| Formula | Space group | Case | Theory | Remark | Result |
|---|---|---|---|---|---|
| wurtzite AlN | P63mc | Li on Al's site, net spin 1 μB at charge -1 and 0 μB at charge -2 | r2SCAN | such values missed their lab check | Franck–Condon shift d_FC in charge state -1, from the geometry of charge state -2 0.51 eV; Huang–Rhys factor on the q = -1 potential energy surface, starting from the q = -2 structure 7.4; effective vibrational energy ħΩ of the charge -1 state along the -1/-2 configuration coordinate 55 meV; Franck–Condon shift d_FC in charge state -2, from the geometry of charge state -1 0.73 eV; Huang–Rhys factor on the q = -2 potential energy surface, starting from the q = -1 structure 9.4; effective vibrational energy ħΩ of the charge -2 state along the -1/-2 configuration coordinate 69 meV |
| monoclinic zirconia | P2₁/c, #14 | La_Zr–Hᵢ center, charge +1, spin 1/2, about C1 symmetry, nucleus: Zr with 7 O at 2.01 to 2.37 Å, 2.13 Å from the atom with the most spin | DD-PBE0 on HSE06 geometries | a lower, rearranged state exists; the isotropic part is numerically unsure by about 3 MHz; the isotropic part lacks core polarization | isotropic hyperfine parameter a for zirconium-91 13.9 MHz |
| a-SiO₂ carrying 2.1 trimethylsilyloxy groups and 2.1 OH per square nanometre | - | surface O atom (bonded to H and Si, and to Hf of the adsorbate; donating an H bond to O; 3.8 Å below the adsorbate-free surface's top heavy atom) beside reacted Hf(OMe)4 (turned into C4H13HfO4 (with H from the slab, on O)), adsorbed at a surface density of 0.69 × 10¹⁴ per cm² | r²SCAN on r²SCAN+rVV10 geometries | one small patch, and a learned potential made the glass; the surface is metastable, as it has a lower form; other products may be lower | ground-state partial charge on O from Bader analysis -1.47 e; Bader charge on core-ionised O, counting the hole's positive charge -0.88 e |
| clean Al(111) | - | ordered monolayer of the amine C18H39N (R-NH2 → RNH2*, R = octadecyl), 4.15 molecules/nm², 2 per cell | rev-vdW-DF2 | this kind of calculation missed its lab check | height of the monolayer's topmost atom above that of the uncoated surface, excluding hydrogen atoms 19.1 Å |
| hydroxyl-covered monoclinic HfO₂(1̄11) with OH densities of 2.3 nm⁻² (terminal) and 2.3 nm⁻² (bridging) | - | surface Hf atom (bonded to 6 O, and to Cl of the adsorbate; 1.5 Å below the adsorbate-free surface's top heavy atom) beside intact adsorbed SiCl2, adsorbed at a surface density of 0.76 × 10¹⁴ per cm² | r²SCAN ΔSCF on r²SCAN+rVV10 geometries | its lab check passed, but had no case like this; at best metastable, as a reacted form is lower; less sure for a transition metal in a compound | initial-state contribution to the Hf 4f7/2 core-level shift relative to the substrate peak 0.20 eV |
| conversion of adsorbed Mo((CH₃)₃CN)2(N(CH₃)₂)2 into Mo(CH₃C(CH₂)(CH₃)N)((CH₃)₃CN)(N(CH₃)₂)2 and an H atom, both adsorbed, on molybdenum (321) precovered by 5.4 Si atoms per square nanometre | - | simulation cell of 1.67 nm² in the surface plane | harmonic transition-state theory on RPBE//rev-vdW-DF2 | may be too fast, as any rise to the separated fragments isn't counted | common logarithm of the reaction probability per molecule striking the surface from the gas at 300 °C -23.4 |
| Si(111) surface capped with one H per outermost atom and then modified by adding HCl at an areal density of 1.7 nm⁻² | - | recoil ejection of H from the surface, outward normal impulse on an outermost hydrogen atom bound to 1 surface silicon atom, 1.15 nm² simulation cell at 0 K | r²SCAN molecular dynamics | this method missed its lab check on differences between elements' cohesive energies; from the kinematics of one elastic head-on hit from behind, so not a sputtering threshold | binary-collision lower limit on the He ion energy needed for the threshold recoil 6.26 eV; binary-collision lower limit on the Ne ion energy needed for the threshold recoil 22.2 eV; binary-collision lower limit on the Ar ion energy needed for the threshold recoil 41.9 eV; binary-collision lower limit on the Kr ion energy needed for the threshold recoil 85.6 eV; binary-collision lower limit on the Xe ion energy needed for the threshold recoil 133 eV; critical electron-beam energy for recoil ejection 1.85 keV |
| ZnTe (zinc telluride) | F4̄3m, #216 | interstitial Na at the core of the 30° Shockley partial dislocation with Zn core atoms, Burgers vector 1/6⟨112⟩, line along ⟨110⟩, glide plane (111), core structure: glide set, unreconstructed, one defect per 17.3 Å of line | HSE06 on r²SCAN geometries | the same calculation in r2SCAN missed its lab check in Si; the core shifts or is rebuilt, so it depends on the defects' spacing; includes the potential of a charged line, which depends on the cell | binding energy to the dislocation (positive = attractive) for a mid-gap Fermi level, charge state -1 at the core and +1 in the bulk 0.15 eV; binding energy to the dislocation in charge state +1 (positive = attractive) -0.08 eV |
| pyridine adsorbed on diamond(111), with one H on each top C atom | - | coverage 1.14 per nm², intact | ωB97M-V//r²SCAN+rVV10 | not checked against measurements | binding energy to the surface (negative if bound) -0.51 eV |
| amorphous SiO₂ layer between (001)-oriented TiN electrodes with an additional 1.7 oxygen atoms per square nanometre | - | Ti atom (bonded to 1 H at 1.74 Å and 6 N at 2.13 to 2.19 Å; bonded to the added H; 2.2 Å into the electrode from the electrode's outer plane) at interstitial H (3.2 Å into the electrode from the electrode's outer plane) in a stack | LAK ΔSCF on r²SCAN geometries | atoms' shifts narrowly missed their lab check; one small model of the interface | defect-induced shift in the Ti 2p binding energy of the same atom -0.01 eV |
| glassy In₂O₃ | - | O atom (bonded to 4 In; 3.57 Å from the defect) at interstitial H (charge -1; as a hydroxyl; nearest metals In at 2.5 Å, In at 2.6 Å, In at 2.8 Å, In at 2.9 Å and In at 3.0 Å) | r2SCAN | such values missed their lab check; a learned potential made the glass; it may ionize in a larger cell; metals trap two of the electrons, and in HSE06 such forms are almost never as stable as charge +1; includes a lasting rearrangement of the glass | C_Q(¹⁷O) 1.08 MHz; asymmetry parameter of the nuclear quadrupole interaction 0.68 |
| galena (PbS) | Fm-3m | Cd on Pb's site | r²SCAN+rVV10 | - | net atomic charge of Cd from Bader analysis, defect charge state 0 1.00 e |
| α-Al2O3 | R-3c | Ca on Al's site next to Y on Al's site, charge 0, spin 1/2, about C1 symmetry, nucleus: O with 2 Al at 1.84 to 1.91 Å, 1 Y at 2.10 Å and 1 Ca at 2.23 Å, 2.26 Å from the atom with the most spin | PBEsol on HSE06 geometries | - | ¹⁷O A_iso -37.4 MHz; electron–nuclear dipolar coupling constant T for ¹⁷O (A∥ = A_iso + 2T) -40.8 MHz; spin density integrated over the atom's Voronoi cell 0.256 electrons |
| TiSi₂ (titanium disilicide) | Fddd, #70 | Bᵢ–V_Ti center, in a hole beside the vacant site, with a the shortest axis and c the longest | r2SCAN | another form has nearly the same energy | relaxation volume in a 192-site supercell 2.4 Å^3; shortest defect–Si distance 1.96 Å; d(B–vac) 2.77 Å; net atomic charge of the B defect atom from Bader analysis -2.36 e |
| antiparallel bilayer of H-WTe2 sliding from AbA BaB to AbA CbC stacking | - | stacking notation starts at the bottom, capitals mark anions | LDA | not checked against measurements; the LDA lacks long-range dispersion | AbA BaB interlayer binding energy 15.70 meV Å⁻² |
| Ga_Ag at the fcc Ag Σ9 (221)[11̄0] symmetric tilt grain boundary | - | GB doped with 1 Ga per 0.51 nm², tension along z (GB normal) at 0 K, ε_xx = ε_yy = 0, 80-site bicrystal, min. width 5.8 Å, inter-GB distance 14 Å, ε_zz referred to the undoped bicrystal length, σ_zz > 0 for tension | RPBE | - | normal stress σ at a strain of 12% 4.9 GPa; normal stress σ at a strain of 15% 5.1 GPa |
| CoSi₂ (cobalt disilicide) | Fm3̄m, #225 | decohesion at a (111) layer of rhenium atoms substituting for cobalt, fluorite (C1) structure, 2.05 Re atoms/nm², i.e. 1 per 4 primitive cells of the cleavage plane, no net charge in the cell, fracture between atomic planes separated by 1.53 Å, both surfaces terminated by Si | r2SCAN | - | unrelaxed separation energy at an opening displacement of 0.25 Å 0.393 J/m2; unrelaxed separation energy at an opening displacement of 0.45 Å 0.960 J/m2; unrelaxed separation energy at an opening displacement of 0.65 Å 1.524 J/m2; unrelaxed separation energy at an opening displacement of 0.9 Å 2.113 J/m2; unrelaxed separation energy at an opening displacement of 1.4 Å 2.824 J/m2; unrelaxed separation energy at an opening displacement of 2.2 Å 3.148 J/m2 |
| CdTe (cadmium telluride) | - | point defect Ru_Cd, spin state with total moment 3 μB for defect charge +1 and 4 μB for defect charge 0, metastable form of the defect at charge +1 | r2SCAN | a lower electronic state was found; from an extrapolated curve; such barriers missed their lab check, and real ones can be far lower | activation barrier for capture of an electron at charge +1, Marcus model 0.81 eV; classical thermal barrier for hole capture from the 1D configuration-coordinate model, starting charge state 0 0.00 eV; Marcus barrier for hole capture in charge state 0 0.00 eV |
| intermediate in the aqueous oxidation of the Si-Si bond of SiF3-SiH2PH2 (a cluster model of phosphorus-doped silicon) by peracetic acid | - | 3 further explicit waters, etchant at 1 mol/L, multistep oxidation; at this point: adduct | B3LYP-D4/C-PCM | - | length of the Si–Si bond to the leaving group 2.362 Å; d(Si–O) of the new bond 1.809 Å; entering group–reaction centre–leaving group bond angle 85 degrees |
| clean Pt(111) | - | surface Pt atom (bonded to 2 H and 9 Pt; 0.1 Å above the adsorbate-free surface's top heavy atom; one of 2 alike) beside reacted SiH3(NiPr2) (split into C6H14NSi (on Pt) and 3 × H (on Pt)), adsorbed at a surface density of 0.94 × 10¹⁴ per cm² | r²SCAN+rVV10 | other products may be lower | shortest Pt–H bond 1.85 Å; largest bond length d(Pt–H) 1.86 Å; min. Pt-Pt bond distance 2.75 Å; length of the longest platinum–platinum bond 2.89 Å |
| OsAl | Pm3̄m, #221 | point defect Ir_Os, chemical potentials bounded by the elemental phases or spontaneous vacancy formation, competing compounds not considered | optB86b-vdW on r²SCAN geometries | not checked against measurements | Ir impurity formation energy in the Os-rich limit, referenced to bulk Ir -1.24 eV; Ir impurity formation energy in the Al-rich limit, referenced to bulk Ir -1.97 eV |
| In-Ga-Zn oxide (amorphous, 3:1:1 metal atomic ratio) | - | O atom (bonded to 1 In, 1 Ga and 1 Zn; 2.40 Å from the defect) at an O vacancy (charge +2; the missing O was bonded to 2 In and 1 Ga; nearest metals Ga at 2.1 Å, In at 2.2 Å, In at 2.3 Å, In at 3.1 Å and Zn at 3.4 Å) | LAK on r²SCAN geometries | such values missed their lab check; a learned potential made the glass | C_Q(¹⁷O) 5.12 MHz |
| isolated AlN(101̄0) slab of 6 cation planes built from the P6_3mc wurtzite phase | - | 3×2 cell, bare, 1 La_Al per 92 Å² cell, dopants in the second cation layer | PBEsol on r²SCAN+rVV10 geometries | not checked against measurements | solution energy (taking up rock-salt LaN and giving off wurtzite AlN) 1.972 eV per La; dopant-induced shift in the vacuum-level step ΔE_vac (dopant side minus far side) -0.62 eV |
| AlAs (aluminum arsenide) | F4̄3m, #216 | under hydrostatic tension | HSE06 on r²SCAN geometries | on a coarse k-mesh that may miss the band edges | E_g at σ_max(r2SCAN) 0.00 eV |
| fourth transition state in the aqueous cleavage of the Ge-O bond of Ge(OH)F2-OSiH3 (a cluster model of SiGe's oxide) by F⁻ | - | 3 further explicit waters, etchant at 1 mol/L, associative path; at this point: H transfer | ωB97M-V/SMD//B3LYP-D4 | - | Wiberg bond order (WBO) of the germanium–oxygen bond to the leaving group 0.46; IAO atomic charge at the Ge centre 1.77 e; IAO atomic charge on the departing O atom -0.92 e |
| gaseous Cu(CH3NC(CH2)NCH3) | - | - | ωB97X-D3(BJ) | - | magnitude of the dipole moment 0.67 D |
| reaction in which H₂O₂ keeps its own O–O bond while splitting the Ga–O bond of Ga(OH)₂(H₂O)–OSi(OH)₃ (a cluster model of gallium silicate) in water | - | plus 3 explicit H2O, etchant conc. 1 M, route beginning with attachment of the incoming group to the metal | PBE0-D3(BJ)/SMD//B3LYP-D4 | this method missed its lab check; the change with temperature is unreliable; the metal has fewer neighbors than in many solids, so may react far more easily than its film; the metal may hold too few waters; ωB97M-V's barriers on metals are below measured ones; forms with a further bridge, which can be much lower, were left out | log10 of the reaction rate per bond in 1/s from the Eyring equation at 80 °C with 1 M etchant 4.9 |
| hexagonal lanthanum oxide | - | point defect Ge_La, charge -2, spin 1/2, about C1 symmetry, nucleus: La with 7 O at 2.34 to 2.88 Å and 1 Ge at 3.25 Å, 3.25 Å from the atom with the most spin | r²SCAN on HSE06 geometries | this charge is never the stable one | spin density integrated over the atom's Voronoi cell 0.015 electrons |
| Al at the fcc Ir Σ7 (321)[1̄11] symmetric tilt GB | - | 1 solute atom per 0.83 nm² | PBEsol | the same calculation in r2SCAN missed its lab check | energy change on moving the solute from a substitutional site in bulk Ir to the most stable segregation site -0.18 eV |
| bilayer of boron phosphide on MoSSe (Se-Mo-S from the bottom) with its upper layer shifted 7/12 of the cell's long diagonal from AbA Ab stacking | - | sites lettered from the bottom, anions in capitals, strained to a common lattice, AbA Bc is at 1/3 | r²SCAN+rVV10 | not checked against measurements | ΔE relative to AbA Bc stacking 32.39 meV per unit cell; interlayer distance between facing atomic planes 3.578 Å; change in electrostatic potential from the bottom vacuum to the top vacuum -564.4 mV |
| SiH₂Br₂(a) → SiHBr₂(a) + H(a) on the W(110) facet | - | - | harmonic transition-state theory on r²SCAN+rVV10//rev-vdW-DF2 | the same calculation in rev-vdW-DF2 missed its lab check on barriers; it probably has a faster way to split; the saddle is mainly another motion than the bond's breaking; further bonds break past the saddle | log10 of the forward rate constant in s⁻¹ at 200 °C 10.7; log10 of the forward rate constant in s⁻¹ at 300 °C 11.1; log10 of the forward rate constant in s⁻¹ at 400 °C 11.4; log10 of the site-normalized backward rate constant in s⁻¹ at unit coverages, 300 °C 8.3; common logarithm of the reaction probability per molecule striking the surface from the gas at 300 °C 0.0 |
| initially bare Au(100), after adsorbing 17.8 S per nm² | - | 1.34 nm² cell | r²SCAN+rVV10 | a rebuilt layer, which a real surface needn't reach; this method missed its lab check on level shifts | electron work function 5.99 eV; modification-induced work function change, ΔΦ 0.87 eV |